Formula & Case & Theory & Remark & Energy (enthalpy) relative to AbbA BccB stacking [meV per unit cell] & Vertical distance between the nearest atomic planes of adjacent layers [Å] \\
\hline
parallel bilayer of InSe in AbbA AbbA stacking & compressed along the stacking direction at 4 GPa, stacking written bottom first, anions in caps & r²SCAN+rVV10 & not checked against measurements & 336.73 & 3.370 \\